Formula & Symmetry & Case & Method & Remark & Defect formation enthalpy ΔH$_{f}$ [eV] \\
\hline
Ga$_{5}$As$_{4}$Sb & Cm & neutral antimony-on-arsenic antisite defect (site 2 of 4), 30-atom cell, from the pure elements & DFT-PBE & doubtful: it includes the strain energy of another functional's geometry & 0.64 \\
ScAl3C3 & P63/mmc & neutral C vacancy (5-fold site), 42-atom cell, from the pure elements & DFT-PBEsol & doubtful & 2.41 \\